DFT results

We ran vdW-DF3-opt1 on GePbS3 (P-31m, No. 162) (remark: doubtful: it includes the strain energy of another functional's geometry) and found that its ΔH_f is -0.37 eV atom⁻¹.